Calculated properties

Formula	Space group	System	experiment	Method	Remark	Result
SrLa2SnO6	R-3	-	-	SevenNet-l3i5 (machine-learned potential)	-	lowest zone-center optical phonon frequency (negative if imaginary) 109.3 cm^-1
trigonal CdHgSTe	P3m1, no. 156	+1.5% biaxial strain in (11-20), no Poisson relaxation	-	LDA	-	lowest zone-center optical phonon frequency (negative if imaginary) 27.57 cm^-1
tetragonal Zr4N2O5	I4cm, no. 108	+2% biaxial strain in (110), no Poisson relaxation	-	r2SCAN	-	lowest zone-center optical phonon frequency (negative if imaginary) 83.34 cm^-1; mean high-frequency relative permittivity 5.992; directionally averaged long-wavelength refractive index 2.448
cubic CoPt7	Fm-3m, no. 225	-	-	MEAM (force field)	-	lowest zone-center optical phonon frequency (negative if imaginary) 89.37 cm^-1
ferruccite (sodium tetrafluoroborate)	Cmcm, no. 63	-	refractive index 1.3068 (orthorhombic, at 589 nm, greatest principal value)	PBEsol	-	lowest zone-center optical phonon frequency (negative if imaginary) 42.18 cm^-1; mean high-frequency relative permittivity 1.785; directionally averaged long-wavelength refractive index 1.336
monoclinic Fe5Ni6Ge	C2/m, no. 12	-	-	MACE-MPA-0 (machine-learned potential)	-	lowest zone-center optical phonon frequency (negative if imaginary) 98.07 cm^-1
tetragonal Li2GeBr4	I4/mmm, no. 139	-	-	PET-MAD-S 1.6 (machine-learned potential)	-	lowest zone-center optical phonon frequency (negative if imaginary) -166.1 cm^-1
tetragonal Sc2ZnAl	P4/mmm, no. 123	-	-	HSE12	-	lowest zone-center optical phonon frequency (negative if imaginary) 155.8 cm^-1
rhombohedral Ni3Tl2Se2	R-3m, no. 166	-	-	PET-OMat-S (machine-learned potential)	-	lowest zone-center optical phonon frequency (negative if imaginary) 51.95 cm^-1
Ag2AuCu5	Amm2	-	-	EAM (force field)	-	lowest zone-center optical phonon frequency (negative if imaginary) 61.24 cm^-1
tetragonal BaPbIrGe2	I4mm, no. 107	-	-	HSE06	-	lowest zone-center optical phonon frequency (negative if imaginary) 62.94 cm^-1
rhombohedral CaTl2Se2O8	R-3m, no. 166	-	-	PBEsol	-	lowest zone-center optical phonon frequency (negative if imaginary) -67.31 cm^-1; mean high-frequency relative permittivity 3.933; directionally averaged long-wavelength refractive index 1.983; refractive index difference ne − no 0.072
CsVCl6	F-43m	-	-	PET-OMat-S (machine-learned potential)	-	lowest zone-center optical phonon frequency (negative if imaginary) 32.09 cm^-1
MgNiC2O6	R-3	-	-	MACE-MPA-0 (machine-learned potential)	-	lowest zone-center optical phonon frequency (negative if imaginary) 208.8 cm^-1
trigonal In4Al2N3As3	P3m1, no. 156	-	-	MACE-MPA-0 (machine-learned potential)	-	lowest zone-center optical phonon frequency (negative if imaginary) 32.20 cm^-1
trigonal Fr3HBr2	P-3m1, no. 164	-	-	HSEsol	-	lowest zone-center optical phonon frequency (negative if imaginary) 26.85 cm^-1
hexagonal Ti4AlPbC2	P-6m2, no. 187	-	-	PET-OMat-S (machine-learned potential)	-	lowest zone-center optical phonon frequency (negative if imaginary) 64.70 cm^-1
monoclinic Sb4SSe5	C2/m, no. 12	-	-	PET-OMAD-S (machine-learned potential)	-	lowest zone-center optical phonon frequency (negative if imaginary) -63.66 cm^-1
rhombohedral InCuS	R-3m, no. 166	-	-	MACE-MPA-0 (machine-learned potential)	-	lowest zone-center optical phonon frequency (negative if imaginary) -53.29 cm^-1
tetragonal Ti8MoWNi6	I4/mmm, no. 139	-	-	MACE-MPA-0 (machine-learned potential)	-	lowest zone-center optical phonon frequency (negative if imaginary) -98.03 cm^-1
trigonal RbGaBiH	P3m1, no. 156	-	-	MACE-MPA-0 (machine-learned potential)	-	lowest zone-center optical phonon frequency (negative if imaginary) 57.89 cm^-1
Ba4AgAu2Bi	R-3m	-	-	PET-OMat-S (machine-learned potential)	-	lowest zone-center optical phonon frequency (negative if imaginary) 32.42 cm^-1
tetragonal Ti2VAu	P42/mmc, no. 131	-	-	PET-OMat-S (machine-learned potential)	-	lowest zone-center optical phonon frequency (negative if imaginary) 97.20 cm^-1
rhombohedral CrMo2C2	R-3m, no. 166	-	-	PBEsol	-	lowest zone-center optical phonon frequency (negative if imaginary) 110.9 cm^-1
tetragonal CoNi4	I4/mmm, no. 139	-	-	PBEsol	-	lowest zone-center optical phonon frequency (negative if imaginary) 134.8 cm^-1
hexagonal SrLiAs	P63/mmc, no. 194	-	-	PET-OMAD-S (machine-learned potential)	-	lowest zone-center optical phonon frequency (negative if imaginary) 86.10 cm^-1
orthorhombic Hg4CdSe4Te	Imm2, no. 44	-	-	PET-OMat-S+D3(BJ) (machine-learned potential)	-	lowest zone-center optical phonon frequency (negative if imaginary) 16.77 cm^-1
cubic WCr4Al	F-43m, no. 216	-	-	PET-OMat-S (machine-learned potential)	-	lowest zone-center optical phonon frequency (negative if imaginary) 171.4 cm^-1
tetragonal Co5PbGe	P4/mmm, no. 123	-	-	r2SCAN	doubtful: the cell isn't fully relaxed	lowest zone-center optical phonon frequency (negative if imaginary) -91.03 cm^-1
GeSSe	Ima2	-	-	PBEsol+D3	-	lowest zone-center optical phonon frequency (negative if imaginary) 76.55 cm^-1
tetragonal CsBe4Sb3	P4/mmm, no. 123	-	-	SevenNet-0 (machine-learned potential)	-	lowest zone-center optical phonon frequency (negative if imaginary) -84.37 cm^-1
tetragonal La3PdNi2	P4/mmm, no. 123	-	-	MACE-MPA-0 (machine-learned potential)	-	lowest zone-center optical phonon frequency (negative if imaginary) 20.61 cm^-1